DFT results

BaPt3 (R-3m)
functional: r2SCAN
elastic constant (C11): 268 GPa
elastic constant (C12): 82.6 GPa
elastic constant (C13): 8.3 GPa
elastic constant (C33): 133 GPa
elastic constant (C44): 4.4 GPa
elastic constant (C14): 3.4 GPa

V5Mo3 (P4/mmm)
functional: r2SCAN
elastic constant (C11): 357 GPa
elastic constant (C12): 142 GPa
elastic constant (C13): 160 GPa
elastic constant (C33): 356 GPa
elastic constant (C44): 9.9 GPa
elastic constant (C66): 14.9 GPa

Nb4ZnSi (P4/mcc)
functional: r2SCAN
elastic constant (C11): 299 GPa
elastic constant (C12): 129 GPa
elastic constant (C13): 125 GPa
elastic constant (C33): 310 GPa
elastic constant (C44): 128 GPa
elastic constant (C66): 111 GPa

Ge2As2Se5 (P-3m1)
functional: r2SCAN+rVV10
elastic constant (C11): 108 GPa
elastic constant (C12): 38.3 GPa
elastic constant (C13): 23.8 GPa
elastic constant (C33): 51.0 GPa
elastic constant (C44): 25.7 GPa
elastic constant (C14): -7.9 GPa

KTbP4O12 (P21)
functional: r2SCAN
elastic constant (C46): -3.9 GPa

Fe2GeO5 (Cmcm)
functional: r2SCAN+U
elastic constant (C44): 68.7 GPa
elastic constant (C55): 101 GPa
elastic constant (C66): 51.9 GPa

Rh6Sn4B (P63/mmc)
functional: r2SCAN
elastic constant (C11): 287 GPa
elastic constant (C12): 117 GPa
elastic constant (C13): 95.0 GPa
elastic constant (C33): 279 GPa
elastic constant (C44): 61.5 GPa

tetragonal ZrF4
functional: r2SCAN
elastic constant (C11): 249 GPa
elastic constant (C12): 42.7 GPa
elastic constant (C13): 16.1 GPa
elastic constant (C33): 311 GPa
elastic constant (C44): 24.1 GPa
elastic constant (C66): 71.6 GPa

YTiTaO6 (P-31c)
functional: r2SCAN
elastic constant (C11): 331 GPa
elastic constant (C12): 152 GPa
elastic constant (C13): 109 GPa
elastic constant (C33): 193 GPa
elastic constant (C44): 81.7 GPa
elastic constant (C15): 25.4 GPa

HfNb2Ge (Cmcm)
functional: r2SCAN
elastic constant (C44): 66.5 GPa
elastic constant (C55): 108 GPa
elastic constant (C66): 65.8 GPa

Fe2Pt3Cu (P4/mmm)
functional: r2SCAN
elastic constant (C11): 351 GPa
elastic constant (C12): 112 GPa
elastic constant (C13): 181 GPa
elastic constant (C33): 278 GPa
elastic constant (C44): 103 GPa
elastic constant (C66): 51.5 GPa

Mg8PdGa2 (C2/m)
functional: r2SCAN
elastic constant (C11): 89.6 GPa
elastic constant (C12): 24.0 GPa
elastic constant (C13): 28.1 GPa
elastic constant (C22): 101 GPa
elastic constant (C23): 36.8 GPa
elastic constant (C33): 95.2 GPa

Ba2Nd2Co4O11 (P2/m)
functional: r2SCAN+U
elastic constant (C46): -0.7 GPa

YCuSnS3 (Ama2)
functional: r2SCAN
elastic constant (C11): 99.2 GPa
elastic constant (C12): 28.3 GPa
elastic constant (C13): 14.2 GPa
elastic constant (C22): 67.3 GPa
elastic constant (C23): 27.7 GPa
elastic constant (C33): 85.2 GPa

C2H8Br3CuNO (P-1)
functional: r2SCAN+rVV10
elastic constant (C45): -1.3 GPa
elastic constant (C46): -1.4 GPa
elastic constant (C56): -3.6 GPa

LuAl (Pbcm)
functional: r2SCAN
elastic constant (C44): 46.9 GPa
elastic constant (C55): 38.2 GPa
elastic constant (C66): 56.8 GPa